DFT results

## monoclinic Ta2Se9 (C2/c, #15)
r2SCAN+rVV10 results
mean Bader basin volume (Ta): 13.1 Å³
mean Bader basin volume (Se): 28.4 Å³